formula	space group	system	observed	functional	remark	result
cubic N₄Zr₃	-	-	band gap 1.6 eV (cubic (c-N4Zr3))	hybrid DFT (HSE06)	-	calculated band gap Eg 1.58 eV
NbSbTi₂(110)	P4/mmm	4.9 Å film	-	r2SCAN+SOC	-	specific surface energy 1.36 J/m2
ordered SnS₁.₅Se₀.₅	P-1	-	-	rVV10	doubtful: differences from other cells or methods may come from unequal k-meshes, smearings or other settings	electron band mass 0.37 m_e
ordered GaAs₀.₆Sb₀.₄	Cm	neutral V(Ga) center (next to 4 As), 30-atom cell	-	DFT-PBEsol	-	calculated energy gap between occupied and unoccupied states 0.000 eV
ordered ZnSe₀.₇₅Te₀.₂₅	Pmm2	Sb(Te) center, 1 in 4	-	r2SCAN+D3(BJ)	doubtful: the moment doesn't fit the electron count, so bands are partly filled on this k-mesh	net spin magnetic moment per cell 0.778 Bohr magnetons; maximum local spin moment 0.173 Bohr magnetons
BaInMgSr(110)	F-43m	5.8 Å film	-	vdW-DF	doubtful: it includes the strain energy of another functional's geometry	specific surface energy 0.61 J/m2
Hf₅In₂(100)	C2/m	12.6 Å film	-	DFT (r2SCAN)	-	workfunction 3.73 eV
Sr3Zn3Ga	P-1	Al substituting for Zn (next to 2 Zn), 1 in 12	-	r2SCAN+SOC	doubtful: it includes the strain energy of another functional's geometry	ΔE_sub 0.03 eV